DFT results

Compound, Symmetry, System, Method, Remark, Result
Hf3PtS4Te4, P2/m, "neutral Te vacancy (site 2 of 2), 24-atom cell", r2SCAN+SOC, -, density of states within about 0.4 eV of the Fermi energy 0.353 states/eV per atom
famatinite-type Cu3AsSe4, -, "Pd replacing As, 1 out of 4", PBEsol+DMFT, -, largest paramagnetic-state d-shell local moment at long times 0.094 Bohr magnetons; maximum instantaneous local moment of a d shell 0.930 Bohr magnetons
ScYSe2, P4/mmm, "neutral Se on the Sc site, 32-atom host supercell", r2SCAN+D3(BJ)-ATM+SOC, -, density of states within about 0.4 eV of the Fermi energy 0.506 states/eV per atom
ordered Si0.5Ge0.125Sn0.375, Pmm2, "neutral Si on the Sn site (next to 1 Ge, 2 Si and 1 Sn), vs. pure elements, 32 atoms/cell", optB88-vdW, doubtful: it includes the strain energy of another functional's geometry, defect formation enthalpy ΔH_f -0.3 eV
Y4C5, Pbam, "Ge replacing C (site 3 of 3), 1 out of 20", r²SCAN, -, cell parameter a 6.525 Å; b 12.39 Å; lattice parameter c 3.718 Å; d_avg (doped site to nearest atom) 1.853 Å; volumetric strain based on volume per atom 3.752 %
TlHfSe2Cl, P21/m, "(100) surface, 8.2 Å film", HSE06, -, calculated E_g (direct) 2.368 eV
Ir5Pt, Cmmm, "(100) surface, 7.7 Å film", vdW-DF-cx, doubtful, density of states within about 0.2 eV of the Fermi energy 1.401 states/eV per atom
ZnIr5W4, P4/mmm, "(110) face, 7.8 Å thick film", GGA-PBEsol, -, surface energy 3.6 J m-2
Al2InAsSb2, Imm2, -, HISS+SOC, -, calculated electronic band gap 1.6 eV
PtS2, R-3m, "2D sheet, layer count 1", rev-vdW-DF2, -, electron effective mass 0.38 mₑ
ZnCu2SiS4, Pc, "Cd replacing Cu (site 2 of 2), 1 out of 8", r²SCAN, -, cell parameter a 6.157 Å; b 6.414 Å; lattice parameter c 9.689 Å; average nearest-neighbor distance at the 4-coordinate dopant site 2.511 Å; volumetric strain based on volume per atom 3.091 %
MgPtSn, F-43m, "neutral Sn vacancy, 24-atom cell", GGA-PBEsol, doubtful, density of states within about 0.4 eV of the Fermi energy 0.465 states/eV per atom
CaSr2O3, P-3m1, -, SevenNet-l3i5+D3(BJ) (machine-learned potential), -, c44 66.25 GPa; Poisson's ratio ν_H in the Hill approximation 0.230; longitudinal sound velocity v_l (polycrystalline) 6.124 km s⁻¹; polycrystalline transverse sound velocity 3.627 km s⁻¹; θ_D^el 474.7 K
cubic TaC, -, "Ga replacing Ta, 1 out of 27", HSE06, -, density of states within about 0.4 eV of the Fermi energy 0.227 states/eV per atom
BiCa2Sb, R3m, -, GGA-PBEsol, -, density of states within about 0.4 eV of the Fermi energy 0.264 states/eV per atom
GaZr3C, Cmcm, -, TM, doubtful: it includes the strain energy of another functional's geometry, heat of formation -0.8 eV atom⁻¹
RbDyO2, R-3m, "La substituting for Dy, 1 in 7", GGA-PBEsol, -, density of states within about 0.4 eV of the Fermi energy 0.958 states/eV per atom; spin polarization near the Fermi level -100 %; net spin magnetization integrated over the cell 30 Bohr magnetons; largest local magnetic moment (spin contribution) 4.827 Bohr magnetons
ZrS2, -, "V substituting for Zr in a sheet, 6.25% V", r²SCAN, -, separation of the outermost nuclei along the surface normal 2.900 Å; average nearest-neighbor distance at the 6-coordinate dopant site 2.428 Å; areal strain based on area per atom -1.094 %
BaAuAl6, P4/mmm, "neutral Al interstitial, 32-atom cell, from the pure elements", HSE06, doubtful: it includes the strain energy of another functional's geometry, defect formation enthalpy ΔH_f 1.3 eV
Au3Na2KAs2, R-3m, -, r²SCAN, -, shear modulus (VRH average) 14.49 GPa; aggregate Young's modulus Y (VRH) 38.11 GPa; c11 51.63 GPa; c12 25.10 GPa; c13 23.51 GPa; c33 61.85 GPa
MnSrF6, R-3m, "(11-20) face, 10.7 Å thick film", HSE06, -, largest local magnetic moment (spin contribution) 2.647 Bohr magnetons
Sn3AgAu3, R-3, -, PET-MAD-S 1.6 (machine-learned potential), -, bulk modulus B 65 GPa
K3H2F, Immm, -, HSE06, -, heat of formation -1.1 eV atom⁻¹
MoTa, P4/nmm, "(100) face, 8.0 Å thick film", vdW-DF3-opt1, -, work function φ 4.1 eV
4H-Ag, -, "substitutional Bi dopant (site 1 of 2), 1 out of 48", r²SCAN, -, cell parameter a 2.915 Å; lattice parameter c 9.544 Å; average nearest-neighbor distance at the 12-coordinate dopant site 3.000 Å; volumetric strain based on volume per atom 1.501 %
GaCuZr, Pnma, -, MACE-MPA-0 (machine-learned potential), -, bulk modulus B 112 GPa
Te4O9, R-3, "Mg replacing Te (6-fold site), 1 out of 8", SOGGA11, "doubtful: the moment doesn't fit the electron count, so bands are partly filled on this k-mesh", net spin magnetization integrated over the cell 1.455 Bohr magnetons; largest local magnetic moment (spin contribution) 0.138 Bohr magnetons
YInAl4N6, Cm, "Ge substituting for Al (site 1 of 2), 1 in 12", r2SCAN+rVV10, -, energy of substitution 4.1 eV
WZrMn2O8, Cmmm, "(010) face, 10.5 Å thick film", r²SCAN, not the ground state, net magnetic moment μ 0.7 μB/atom
Sc5Co4Cu, P4/mmm, "(110) surface, 8.7 Å film", HISS, doubtful: it includes the strain energy of another functional's geometry, surface energy 2.0 J m-2
Sn4Al2Sr3, C2/m, "(010) face, 6.8 Å thick film", GGA-PBEsol, -, density of states within about 0.2 eV of the Fermi energy 0.443 states/eV per atom
NiBaGe2, P21/m, -, GGA-PBEsol, -, mean atomic volume 21 Å3/atom